First-principles data

With HSE06 on r2SCAN geometries, we obtain for an O atom (neighbours Ga at 1.90 Å (which has 4 O), Zn at 1.92 Å (4 O), In at 2.12 Å (5 O), In at 2.40 Å (6 O); 2.36 Å from the defect) at interstitial H (charge 0; as H on metal; nearest metals Zn at 1.7 Å, In at 2.5 Å, Ga at 2.6 Å, In at 2.7 Å and In at 2.7 Å) in amorphous In-Ga-Zn-O (In:Ga:Zn = 2:1:1) (remark: a learned potential made the glass; this form is never the stable one in HSE06) an isotropic ¹⁷O hyperfine coupling of -43.1 MHz, a principal ¹⁷O hyperfine value (smallest in size) of -24.8 MHz, a principal ¹⁷O hyperfine value (middle in size) of -24.8 MHz and a principal ¹⁷O hyperfine value (largest in size) of -79.6 MHz.